Task: estimate the r²SCAN result for a (11$\bar{2}$0) slab of Pd$_2$PtTe$_6$ (~10 Å slab cut parallel to the {10-10} planes of the hexagonal parent structure).
Answer: electronic density of states near the Fermi level (within about 0.2 eV) 0.245 states/eV per atom

Task: estimate the r²SCAN result for the (100) surface of Rh3Pt (I4/mmm) (9.5 Å film).
Answer: electronic density of states near the Fermi level (within about 0.2 eV) 1.698 states/eV per atom

Q: What does r²SCAN give for the (010) surface of orthorhombic MnNiGe (Pnma) (5.4 Å film)?
A: The electronic density of states near the Fermi level (within about 0.2 eV) is 0.413 states/eV per atom, the spin polarization around the Fermi energy is 17.39 % and the largest single-site spin moment (m$_{max}$) is 4.107 μ_B.

Q: What does PBEsol give for RhCaN (#123)?
A: The electronic density of states near the Fermi level (within about 0.2 eV) is 0.443 states/eV per atom, the Fermi velocity averaged over the Fermi surface is 6.277 10⁵ m/s, the shear modulus (VRH average) is 52.37 GPa, the VRH-averaged elastic modulus E is 136.5 GPa, the elastic stiffness c11 is 106.0 GPa and the elastic stiffness c12 is 82.17 GPa.

Task: estimate the r²SCAN result for the CoTi$_3$Si$_2$(1 0 0) surface (#58) (12.6 Å thick).
Answer: electronic density of states near the Fermi level (within about 0.2 eV) 0.574 states/eV per atom, spin polarization around the Fermi energy 10.36 % and largest single-site spin moment (m$_{max}$) 1.068 μ_B

Task: estimate the r²SCAN result for a (010) slab of NiCuMg$_2$Ge$_2$ (approximately 12 Å in thickness, {001}-oriented in the parent tetragonal frame, zinc in place of the outermost magnesium).
Answer: electronic density of states near the Fermi level (within about 0.2 eV) 0.451 states/eV per atom

Task: estimate the PBEsol result for a (110) film of Sr2Cu (about 8 Å thick, with Pd for the outermost Cu).
Answer: electronic density of states near the Fermi level (within about 0.2 eV) 0.627 states/eV per atom

Task: estimate the AM05 result for the Pd$_2$ZrLa(1 1 0) surface (#123) (4.7 Å thick).
Answer: electronic density of states near the Fermi level (within about 0.2 eV) 1.218 states/eV per atom

Q: What does r²SCAN give for YScPt (P-62m)?
A: The electronic density of states near the Fermi level (within about 0.2 eV) is 0.987 states/eV per atom.

Q: What does r²SCAN give for the (110) surface of Pd4CuAl3 (P4/mmm) (4.3 Å film)?
A: The electronic density of states near the Fermi level (within about 0.2 eV) is 0.411 states/eV per atom.

Q: What does HSE06 give for the In$_6$Ni$_4$La(1 0 0) surface (#121) (10.0 Å thick)?
A: The electronic density of states near the Fermi level (within about 0.2 eV) is 0.477 states/eV per atom.

Q: What does PBEsol give for the CuPtZr$_4$(1 0 0) surface (#97) (13.3 Å thick)?
A: The electronic density of states near the Fermi level (within about 0.2 eV) is 1.089 states/eV per atom.

Task: estimate the r²SCAN result for GaZr$_4$PN$_2$ (#187).
Answer: electronic density of states near the Fermi level (within about 0.2 eV) 0.298 states/eV per atom

Q: What does r²SCAN give for CaRhBi2 (P4/nmm)?
A: The electronic density of states near the Fermi level (within about 0.2 eV) is 0.675 states/eV per atom.

Q: What does r²SCAN+SOC give for the (100) surface of SrMgAg (P4/nmm) (11.3 Å film)?
A: The electronic density of states near the Fermi level (within about 0.2 eV) is 0.591 states/eV per atom.

Q: What does r²SCAN give for RhIrW (#11)?
A: The electronic density of states near the Fermi level (within about 0.2 eV) is 0.638 states/eV per atom.